{"formula": "tetragonal PdCuZnAl", "sg": "No. 99", "case": "(110) surface, 12.9 Å thick layer", "xc": "rev-vdW-DF2", "remark": "doubtful: it includes the strain energy of another functional's geometry", "surface energy [J/m^2]": 1.30}